Calculated properties

We ran MACE-MPA-0 (machine-learned potential) on Pb2TiNbO6 [P4/mmm] and found that its lowest optical phonon at the zone centre (negative if imaginary) is -72.06 cm⁻¹.